Calculated properties

Formula & Symmetry & System & Theory & Remark & Result \\
\hline
Ti3Al7 intermetallic & C2/m & (110) face, 11.2 Å thick film & r²SCAN+rVV10 & - & work function 4.1 eV \\
W2Ru3Ni & P1 & - & PBEsol & - & calculated bandgap energy 0.0 eV \\
rubidium gold oxide (RbAuO) & I4/mmm & - & r²SCAN+D3(BJ)-ATM & - & V/N 24 Å3/atom \\
barium gallium niobium oxide (Ba2GaNbO6) & P4/mmm & nitrogen-on-oxygen substitution (NO) (next to 1 Ga and 1 Nb), substitution level 1/24 & r2SCAN & - & unit cell dimension a 4.036 Å; cell parameter along the c axis 8.186 Å; average distance from the impurity site to the 2 nearest atoms 2.009 Å; change in cell volume per atom 0.396 % \\
La2CrAl3 & P63/mmc & (10-10) surface, 9.9 Å film & r²SCAN+rVV10 & - & magnetic moment per atom 0.5 Bohr magnetons per atom \\
VMo7 & P4/mmm & Fe substituting for Mo (site 2 of 4), 1 in 28 & PBEsol & - & DOS within ~0.4 eV of E_F 0.616 states/eV per atom; spin polarization around the Fermi energy 6.99 %; total spin moment m_s of the cell 2.409 Bohr magnetons; largest local spin magnetic moment μ_spin 2.127 Bohr magnetons \\
Ti3Zr3Ge2Si & P-62m & (10-10) face, 18.2 Å thick film & optPBE-vdW & doubtful: it includes the strain energy of another functional's geometry & specific surface energy 2.2 J m-2 \\
double perovskite ReCoBa2O6 & - & - & BEEF-vdW & not the ground state & calculated gap between the highest occupied and lowest unoccupied levels 0.038 eV \\
hafnium iron germanide (HfFeGe) & P4/nmm & (001) face, 12.4 Å thick film & LDA & doubtful: it includes the strain energy of another functional's geometry & specific surface energy 1.4 J m-2 \\
SrHfIr2Al intermetallic & I-4m2 & neutral hafnium vacancy (VHf), cell size N_atoms = 25 & LDA & - & DOS within ~0.4 eV of E_F 0.475 states/eV per atom \\
iron aluminum silicide (FeAl6Si2) & P-62m & (10-10) face, 11.5 Å thick film & r2SCAN & - & ⟨d_NN⟩ 2.457 Å; z_max − z_min of the slab's atomic positions 9.755 Å; shortest interatomic distance d_min 2.362 Å \\
WMo2Al intermetallic & P42/mmc & rhenium-on-tungsten substitution (ReW), substitution level 1/8 & optB88-vdW & - & DOS within ~0.4 eV of E_F 0.451 states/eV per atom \\
3R-InAgO2 & - & selenium-on-silver substitution (SeAg), substitution level 1/16 & r2SCAN & - & unit cell dimension a 3.283 Å; cell parameter along the c axis 18.97 Å; average distance from the impurity site to the 2 nearest atoms 2.076 Å; change in cell volume per atom 0.043 % \\
Mn2Zn5 & C2/c & - & PBEsol+DMFT & not the ground state & calculated bandgap energy 0.0 eV \\
Sr3MgIn intermetallic & Cmcm & (001) face, 5.8 Å thick film & PET-OMAD-S (machine-learned potential) & - & specific surface energy 0.4 J m-2 \\
GaAl2N3 & P31m & (10-10) surface, 14.1 Å film & EV93 & - & electron affinity (EA) 2.5 eV \\
Ba3Fe2SnO9 & P4/mmm & Al substituting for Fe, 1 in 4 & HSE06 & - & energy of substitution -2.5 eV \\
Y4Zn3Ga intermetallic & R-3m & erbium-on-yttrium substitution (ErY) (next to 1 Ga and 7 Zn), 25% Er substitution & PBEsol & - & unit cell dimension a 4.974 Å; cell parameter along the c axis 24.44 Å; average distance from the impurity site to the 8 nearest atoms 3.049 Å; change in cell volume per atom -0.376 % \\
NiCu6Al intermetallic & P4/mmm & silver-on-copper substitution (AgCu) (next to 2 Al, 8 Cu and 2 Ni), substitution level 1/24 & MACE-MPA-0 (machine-learned potential) & - & energy of substitution 0.6 eV \\
copper indium gallium oxide (Cu4In3GaO8) & P2/m & sulfur-on-oxygen substitution (SO) (site 3 of 4), substitution level 1/16 & HSE06 & - & energy of substitution 2.6 eV \\
Zr4C2TeSe & P-6m2 & (11-20) surface, 5.2 Å film & PBEsol & - & work function 3.8 eV \\
ZnBaCO3F2 & P63/m & boron-on-carbon substitution (BC), 16.7% B substitution & r2SCAN & - & total spin moment m_s of the cell 1 Bohr magnetons; largest local spin magnetic moment μ_spin 0.198 Bohr magnetons \\
calcium rhodium germanide (CaRh2Ge2) & P4/nmm & (100) face, 8.4 Å thick film & SOGGA & doubtful: it includes the strain energy of another functional's geometry & specific surface energy 1.4 J m-2 \\
orthorhombic Pt3Si & - & antimony-on-silicon substitution (SbSi), substitution level 1/8 & r²SCAN+rVV10+SOC & doubtful: it includes the strain energy of another functional's geometry & energy of substitution 2.1 eV \\